{"formula": "NH(a) + O(a) → OH(a) + N(a) on Ru(10-15)", "xc": "r2SCAN+rVV10//rev-vdW-DF2", "remark": "the same calculation in rev-vdW-DF2 missed its lab check", "activation energy relative to the separately adsorbed reactants [eV]": 0.69}
{"formula": "reaction Ni(EtCp)* + H* → Ni* + EtCpH* on Ni(111)", "case": "EtCpH: 1-ethylcyclopentadiene", "xc": "rev-vdW-DF2", "remark": "this method missed its lab check; only an estimate, as no saddle converged", "activation energy relative to the separately adsorbed reactants [eV]": 1.37}
{"formula": "surface reaction Ta(CH3)3Cl2* + SiI3* ⟶ Ta(CH3)3Cl* + SiClI3* on the Si-terminated TaSi2(10-12) slab", "xc": "rev-vdW-DF2", "remark": "this method missed its lab check", "activation energy relative to the separately adsorbed reactants [eV]": 1.99}
{"formula": "the reaction NH* + O* → OH* + N* on Si-terminated ZrSi2(021) (axes c < a < b)", "xc": "RPBE//rev-vdW-DF2", "activation energy relative to the separately adsorbed reactants [eV]": 1.15}